First-principles data

| formula | case | functional | remark | result |
|---|---|---|---|---|
| a free-standing (-111) film of 3 cation layers cut from monoclinic (P21/c) Hf0.5Zr0.5O2 | Hf and Zr in alternate planes, with 4 H2O taken up on each face per 44 Å² cell | r2SCAN+rVV10 | not checked against measurements | cation Bader charge averaged over cation layer 1 on both sides (layer 1 = outermost) 2.67 e; cation Bader charge averaged over cation layer 2 on both sides (layer 1 = outermost) 2.67 e |
| reaction InCl2(OH)(g) + e⁻ → InCl2(g) + OH⁻(g) | - | B2GP-PLYP-D3(BJ)//ωB97X-D3(BJ) | not checked against measurements | reaction threshold energy from thermochemistry at 0 K 1.70 eV |